Calculated properties

We ran LDA on GeSb<sub>2</sub>S<sub>2</sub>Te<sub>2</sub> (space group R3m) and found that its volume is 25 Å³/atom. When Li2TaNbO6 (space group R-3) is calculated with GGA-PBEsol, the computed smallest direct gap is 2.972 eV.